crystal, space group, system, method, remark, reciprocal of the direction-averaged inverse hole effective mass [m₀]
ordered Mg0.5Zn0.5O, No. 12, under uniaxial strain of -3.6% in the [100] direction, DFT (r2SCAN), doubtful, 0.958